First-principles data

Formula & Symmetry & System & Theory & Remark & Result \\
\hline
non-crystalline Ga-Zn oxide of metal composition Ga:Zn = 5:1 & - & 60 Ga atoms, melt-quench model no. 3, without defects & DFT (r2SCAN) & not checked against measurements; a learned potential made the glass & site-to-site standard deviation of the initial-state gallium 1s core-level shift 0.23 eV; most negative deviation of the initial-state gallium 1s binding energy from its mean -0.42 eV; highest initial-state Ga 1s core-level shift (CLS) with respect to the atoms' mean binding energy 0.62 eV \\
decomposition of SiFCH3* into SiCH3* and F* over Ni/Si-terminated NiSi(010) (lattice constants ordered b < a < c) & - & - & harmonic transition-state theory on r2SCAN+rVV10//rev-vdW-DF2 & the same calculation in rev-vdW-DF2 missed its lab check on barriers & log10 k_fwd (s⁻¹) at 200 °C 9.3; log10 k_fwd (s⁻¹) at 300 °C 9.8; log10 k_fwd (s⁻¹) at 400 °C 10.2; log10 of the reverse reaction rate per site in s⁻¹ at unit coverages and 300 °C 6.0 \\
4H-SiC & P63mc & interstitial Ir, 4H polytype, charge +2, spin 1/2, about Cs symmetry, nucleus: Si with 4 C at 1.77 to 2.05 Å and 1 Ir at 2.20 Å, 2.2 Å from the atom with the most spin, mean of 2 alike & DD-PBE0 on HSE06 geometries & this charge is never the stable one; sensitive to the k-mesh & Voronoi spin population of the atom 0.035 electrons \\
AlMo3 & Pm-3n, #223 & vacancy-mediated migration of Zn, substitutional on the Mo site, paired with V_Mo & optB86b-vdW on r2SCAN geometries & the same calculation in r2SCAN missed its lab check; an upper bound & Q at fixed vacancy concentration 2.42 eV \\
tantalum hemicarbide (Ta2C) & P-3m1, #164 & Pt atom occupying a C lattice site & DFT (r2SCAN) & - & QTAIM atomic charge q(Pt) -1.94 e; local magnetic moment on Pt 0 μB; relaxation volume 18.2 Å3; shortest platinum-tantalum distance 2.34 Å \\
excess boron atom in a-Ta2N & - & single cell, highest barrier point of the minimum-energy percolating path, neighbor list N 2.13, Ta 2.15, 2.19, 2.26, 2.31, 2.63 Å, no zero-point correction & DFT (r2SCAN) & not checked against measurements; a site's energy may be too low, if the glass itself settled; a most stable site has a host atom moved to another place, and a lower one may have been missed; for H in metallic glasses such barriers are mostly above the measured ones; a learned potential made the glass & diffusion barrier 3.87 eV \\
amorphous InGaZnO4 & - & In atom (neighbours O at 2.10, 2.11, 2.14, 2.19, 2.24 and 2.34 Å; nearest metal Ga at 2.94 Å; 8.13 Å from the defect) at an O vacancy holding one H (charge 0; as H on metal; the missing O was bonded to 2 Ga and 2 Zn; nearest metals Zn at 1.7 Å, Zn at 2.0 Å, Ga at 2.2 Å, Ga at 2.4 Å and Zn at 3.4 Å) & HSE06 on r2SCAN geometries & a learned potential made the glass; this form is never the stable one in HSE06 & spin-up minus spin-down s-electron count in the atomic PAW sphere 0.002 electrons; p-orbital spin population in the atom's PAW sphere 0.001 electrons; d-orbital spin population in the atom's PAW sphere 0.001 electrons \\
the second intermediate in the aqueous cleavage of the Ge-Ge bond of Ge(OH)-Ge at a corner of a ten-atom cage cut from germanium and capped with H, as on a (111) face (a cluster model of germanium) by HF & - & 3 further explicit waters, etchant at 1 mol/L, associative path; at this point: with the bond broken and a new group on the center & ωB97M-V/SMD//B3LYP-D4 & - & Ge–Ge(leaving group) Wiberg bond index 0.08; intrinsic atomic orbital (IAO) charge on the Ge center 0.85 e; IAO partial charge of the leaving germanium atom -0.30 e; Ge-F Wiberg bond order (new bond) 0.51 \\
amorphous SiO2 with 4.1 OH per nm² & - & reaction O-H* + (O)2InMe* → (O)3In* + CH4 (later ligand exchange; following O-H* + InMe3 → O-InMe2* + CH4 and then O-H* + O-InMe2* → (O)2InMe* + CH4; the grafted In is bonded to two O of the surface), 1.45 nm² cell & RPBE//r2SCAN+rVV10 & r2SCAN+rVV10 missed its lab check on barriers; may be largely strain; one patch of a glass that a learned potential made & ΔE‡ (largest minimum-to-saddle-point energy rise) 1.72 eV \\
cubic boron arsenide & - & C in an interstitial position, at the lowest point of the migration energy curve & DFT (PBEsol) & not checked against measurements & relaxation volume in charge state 0 11.9 Å3 \\
vacancy-compensated 12.5 cation% La-doped HfO2 in the polar Pca21 structure (3.12% of O sites vacant, layer-by-layer dopant filling of adjoining cation planes stacked along a) & - & σ = 0, Hf28La4O62 simulation cell, monodomain, direction 1 = longest axis, direction 3 = +P defined from the fluorite structure & r2SCAN+rVV10 & - & electronic (clamped-ion) part of the piezoelectric coefficient e33 0.47 C m⁻²; internal-strain part of the piezoelectric stress constant e33 -1.15 C m⁻²; C33 at fixed internal atomic coordinates 426 GPa \\
nickel (Ni) & Fm-3m, #225 & one sulfur atom captured by a single vacancy, ferromagnetic, equilibrium vacancy concentration, H2S and H2 at 1 bar each, assuming no compound formation & RPBE & not checked against measurements & log10 of the sulfur solubility (atoms per host atom) at 100 °C -12.8; log10 of the sulfur solubility (atoms per host atom) at 400 °C -7.3; log10 of the sulfur solubility (atoms per host atom) at 800 °C -4.6 \\
the aqueous cleavage of the Si-C bond of SiF3-CH2F (a cluster model of a low-k film, as made or after a plasma) by HF & - & 3 further explicit waters, etchant at 1 mol/L, associative path & LC-ωPBE-D3(BJ)/SMD//B3LYP-D4 & this method missed its lab check & G(reactant complex) − G(separated reactants) at 25 °C 30.7 kJ/mol; Gibbs energy of the first transition state relative to the separated reactants (Si-F forms, Si-O forms and H transfer, 25 °C) 64.5 kJ/mol; free energy of the adduct intermediate relative to the isolated reactants at 25 °C 24.3 kJ/mol; ΔG of TS2 vs. separated reactants (Si–C cleavage + H transfer, 25 °C) 126.1 kJ/mol; Gibbs energy ΔG of the post-reactive complex relative to the reactants at infinite separation (25 °C) -102.5 kJ/mol \\
gas-phase ligand-exchange reaction Ga(CH3)F2 + Al(CH3)3 → Ga(CH3)2F + Al(CH3)2F & - & - & ωB97X-D3(BJ) & - & ΔrS(298 K, 1 bar) 11.7 J/(mol K); vibrational zero-point term in ΔrH 2.1 kJ/mol \\
wurtzite Al0.67Sc0.33N co-doped with Hf on 4.17% of cation sites and C on 4.17% of anion sites & - & zero stress, single Al30Sc16Hf2C2N46 SQS, lowest-energy unconstrained switching path found, 48 f.u. reversed & HSE06 on r2SCAN+rVV10 geometries & - & theoretical energy band gap (at the transition state) 2.77 eV \\
amorphous In-Zn oxide (In:Zn = 2:1) & - & Zn atom (bonded to 4 O at 1.89 to 2.02 Å), defect-free, quenched sample 3 & LAK on r2SCAN geometries & such values missed their lab check; a learned potential made the glass & ⁶⁷Zn quadrupole coupling constant (C_Q) 27.2 MHz \\
single aluminum atom adsorbed on a suspended SnO monolayer & - & - & rev-vdW-DF2 & - & preferred charge state when the Fermi level lies at the middle of the band gap 0.00 e \\
a shorted capacitor of tetragonal (P4mm) KNbO3 (001) between Au(001) electrodes & - & 16 cation planes thick, ending in NbO2 below and KO above, fcc Au strained to fit the film, abrupt single-domain model, polarized toward the top interface, planes counted from the interface that the polarization points away from & r2SCAN+rVV10 & not checked against measurements & average atoms-in-molecules (AIM) charge per cation in cation layer 1 2.76 e; average atoms-in-molecules (AIM) charge per cation in cation layer 2 0.84 e; average atoms-in-molecules (AIM) charge per cation in cation layer 3 2.84 e; average atoms-in-molecules (AIM) charge per cation in cation layer 4 0.84 e; average atoms-in-molecules (AIM) charge per cation in cation layer 5 2.84 e; average atoms-in-molecules (AIM) charge per cation in cation layer 6 0.84 e \\
non-crystalline Ga-Zn oxide of metal composition Ga:Zn = 1:5 & - & O atom (neighbours Zn at 1.83 Å (which has 4 O), Zn at 1.86 Å (4 O), Zn at 1.91 Å (4 O); 2.74 Å from the defect) at an O vacancy (charge +2; the missing O was bonded to 1 Ga and 2 Zn; nearest metals Ga at 2.4 Å, Zn at 2.7 Å, Zn at 2.7 Å, Zn at 2.7 Å and Zn at 2.8 Å) & LAK ΔSCF on r2SCAN geometries & not checked against measurements; a learned potential made the glass; without the cell's charged background, about 0.2 eV higher per unit of positive charge & O 1s chemical shift in binding energy, referenced to the average of all O sites in the defect-free film -0.66 eV \\
8-cation-layer (11-20) free-standing slab of La2O3 in the hexagonal P-3m1 phase & - & 2 adsorbed H2O per face per 41 Å² surface unit cell, indices based on a 3.9 × 3.9 × 6.1 Å unit cell & LDA on r2SCAN+rVV10 geometries & not checked against measurements & energy referenced to the bulk hexagonal (P-3m1) phase and gaseous H2O at 0 K -45.8 meV per cation \\
Janus monolayer of SnS-type SiGeTe2 with the SiTe half above and the GeTe half below & - & initialized with a polar distortion and relaxed & DFT (r2SCAN) & not checked against measurements; another form is lower than the polar one & in-plane lattice constant along armchair 4.480 Å; lattice constant along the zigzag direction 4.120 Å; thickness d (outermost atomic plane to outermost atomic plane) 2.86 Å; polar shift of the metal sublattice along the armchair direction 0.405 Å; electric potential of the vacuum above relative to the vacuum below -0.210 V \\
zinc blende gallium arsenide & - & Be-Se pair (Be_{Ga}–Se_{As}), charge state 0, C_3v symmetry & RPBE at r2SCAN's lattice & - & mean Be–As distance over 3 neighbors of the defect Be atom in a 64-site cell with one k-point 2.261 Å \\
hafnon (hafnium silicate) & - & Ti-vacancy pair (Ti_{Hf}–V_{O}), q = 0 & DFT (r2SCAN) & such values missed their lab check & initial-state O 1s core-level binding-energy shift relative to the perfect crystal (single atom 1.9 Å from the defect center, lower value of the 2 inequivalent sites at that distance) 0.02 eV; initial-state chemical shift of the oxygen 1s binding energy, referenced to the perfect lattice, for the atom with the higher value of 2 distinct kinds lying 1.9 Å from the centre of the defect 0.37 eV; initial-state O 1s core-level binding-energy shift relative to the perfect crystal, averaged over 2 atoms 2.1 Å from the defect center 0.11 eV; initial-state ΔBE(O 1s) vs. defect-free crystal (single atom at r = 2.9 Å from defect center) 0.15 eV; initial-state O 1s core-level binding-energy shift relative to the perfect crystal, averaged over 2 atoms 3.1 Å from the defect center -0.04 eV; initial-state O 1s core-level binding-energy shift relative to the perfect crystal, averaged over 2 atoms 3.3 Å from the defect center -0.15 eV \\
polar Pca2₁ phase of Hf0.5Zr0.5O2 with 6.25 cat.% Mg and 6.25 cat.% W & - & zero stress, single Hf14Zr14Mg2W2O64 SQS, homogeneous polarization switching via the tetragonal phase & DFT (r2SCAN) & not checked against measurements; the tetragonal structure is distorted & energy barrier for polarization reversal 40.1 meV per formula unit; energy difference between the reversed and initial states at fixed dopant positions -2.6 meV per formula unit; Ps = ΔP/2 along the c axis 50.4 μC cm⁻² \\
ordered Hf0.5Zr0.5O2 & Pc, #7 & Al-Ta pair (Al_{Hf}–Ta_{Hf}), polar orthorhombic phase, alternating Hf/Zr (001) layers, charge state -1, S = 1/2, approximately C1 symmetry & DD-PBE0 on HSE06 geometries & - & total spin population on the Al atoms 0.00 electrons; total spin population on the Hf atoms 0.02 electrons; total spin population on the O atoms 0.23 electrons; total spin population on the Ta atoms 0.68 electrons; total spin population on the Zr atoms 0.08 electrons \\
H out-diffusion at the Mo(111) surface & - & most weakly bound atom of a 9.7 atoms/nm² H adlayer (5 per cell), the rest remaining adsorbed, from its most stable site at a depth of 2.15–4.3 Å to its most stable subsurface site within 2.15 Å of the surface & BEEF-vdW on rescaled rev-vdW-DF2 geometries & not checked against measurements & overall activation barrier Ea (not ZPE-corrected) 0.17 eV \\
monoclinic zirconium dioxide & - & Ti-O pair (Ti_{Zr}–O_{i}), charge -1, spin 1/2, about C1 symmetry, nucleus: O with 2 O at 2.04 to 2.34 Å and 3 Zr at 2.13 to 2.32 Å, part of the defect and with the most spin & DD-PBE0 on HSE06 geometries & this charge is never the stable one & a_iso(¹⁷O) -53.7 MHz; axial component of the ¹⁷O hyperfine tensor, (A∥ − A_iso)/2 -93.8 MHz; ¹⁷O quadrupolar coupling constant CQ -8.30 MHz; Voronoi spin population of the atom 0.580 electrons \\
solution-phase oxidation of the Ge-Ge linkage of GeH(GeH3)(OH)-GeH3 (a molecular cluster representing germanium) by H2O2 together with F⁻ in water & - & 3 extra explicit H2O, preassociated etchant at 1 mol/L, concerted oxidation & ωB97M-V/SMD//B3LYP-D4 & this method missed its lab check & electronic energy of the pre-reaction complex with respect to the separated reactants -38.8 kJ/mol; electronic energy of the transition state relative to the separated reactants (2 Ge-O bonds form, Ge-Ge breaks, O-O breaks and 3 H transfers) 96.2 kJ/mol; Eel(product complex) − Eel(separated reactants) -414.2 kJ/mol \\
β-Si3N4 & P63/m & P on Si's site next to a vacancy of N, on the N site with 3 Si neighbours at a mean 1.74 Å, net spin 1 μB at charge +1 and 0 μB at charge 0 & hybrid DFT (HSE06) & one charge is never the lowest (negative U); such barriers missed their lab check, and real ones can be far lower & classical hole trapping barrier from configuration-coordinate potential energy curves, defect charge 0 before capture 0.15 eV; Marcus barrier height for hole trapping at the defect with charge 0 0.08 eV \\
bare Pt(111) & - & N atom (bonded to 2 C and Hf; one of 2 alike) of intact adsorbed Hf(NMe2)4, coverage 0.94 per nm² & PBEsol ΔSCF on r2SCAN+rVV10 geometries & its lab check passed, but had no case like this & binding energy of the N 1s photoemission line (zero at the Fermi level, calibrated using one measured line) 397.56 eV \\
a free-standing (111) film of 5 cation layers cut from monoclinic (P21/c) HfO2 & - & with 3 HCl taken up on each face per 49 Å² cell & one-shot HSE06 on r2SCAN+rVV10 orbitals and geometries & not checked against measurements; sensitive to the arrangement of H; the k-mesh can miss a band edge & electron affinity measured from the bulk EC to the mean of the two surface vacuum levels 4.04 eV \\
non-crystalline Ga-Zn oxide of metal composition Ga:Zn = 2:1 & - & O atom (neighbours Ga at 1.80 Å (which has 4 O), Ga at 1.83 Å (4 O)), pristine, quenched model 6, 1 eV broadening, energies calibrated against the measured ZnO peak & r2SCAN with a full core hole & not checked against measurements; a learned potential made the glass & cross section at the 1st of 2 maxima in the O K-edge NEXAFS spectrum 1.19 Mb; σ_peak (O K-edge, 2nd of 2 peaks) 0.90 Mb \\